Simulation summary

CsHf12B16Bi7 [P3m1, trigonal] by r²SCAN+rVV10 (remark: the magnetic order is undecided) => net magnetic moment 0.03 μB per atom
Ga2MgTeSe3 [P1, triclinic] by r²SCAN+rVV10 => net magnetic moment 0.00 μB per atom
Ir2RuTi2GeSi [Cc, monoclinic] by DFT (r2SCAN) => net magnetic moment 0.00 μB per atom
Pd5Fe4B [P1, triclinic] by DFT (r2SCAN) => net magnetic moment 1.30 μB per atom
CoCaSi [P4/nmm, tetragonal] by r²SCAN+rVV10 => net magnetic moment 0.00 μB per atom
Mn2RhAg [P4/mmm] by DFT (r2SCAN) => net magnetic moment 0.00 μB per atom
Zn3Na2O2Se2 [C2/c, monoclinic] by DFT (r2SCAN) => net magnetic moment 0.00 μB per atom
ThBaP2 [R-3m, rhombohedral] by DFT (r2SCAN) => net magnetic moment 0.00 μB per atom